* Zn_3 on single-layer MoSe2, lowest form found, unreacted with the surface: DFT-PBEsol (remark: the same calculation in r2SCAN+rVV10 missed its lab check) energy per atom to break the cluster up completely into isolated adatoms on the surface 0.28 eV, adatom detachment energy (one atom, final state an isolated adatom) 0.58 eV, energy per atom above the bulk-metal reference 1.12 eV, Eb = (E_slab + n E_atom − E_cluster/slab)/n 0.46 eV
* cluster of 2 Ta atoms on the 2×1-reconstructed Si(100) surface with one H adsorbed on each dimer atom, lowest form found, including any reaction with the surface: DFT-PBEsol (remark: the same calculation in r2SCAN+rVV10 missed its lab check; an atom lies within the surface; includes the cost of raising sunken adatoms to the surface; it reacts with the surface, and a lower structure may well be missing) energy per atom to break the cluster up completely into isolated adatoms on the surface 0.44 eV
* 2-atom Fe cluster on β-Si3N4(10-10) with 4.5 NH2 and 4.5 NH per nm², lowest form found, unreacted with the surface: HSE06+D3(BJ)//r2SCAN+rVV10 (remark: the same calculation in r2SCAN+rVV10 missed its lab check; may include a change of the surface itself; rests on an intact structure that is metastable against reacting with the surface; the program warned about an electronic state; the flat form isn't level) energy per atom to break the cluster up completely into isolated adatoms on the surface 0.13 eV, adatom detachment energy (one atom, final state an isolated adatom) 0.26 eV
* a 3-atom Ir cluster on bare InP(110), lowest form found, including any reaction with the surface: rev-vdW-DF2 (remark: the same calculation in r2SCAN+rVV10 missed its lab check; an atom lies within the surface; it reacts with the surface, and a lower structure may well be missing) energy per atom to break the cluster up completely into isolated adatoms on the surface 0.43 eV, energy per atom above the bulk-metal reference 0.43 eV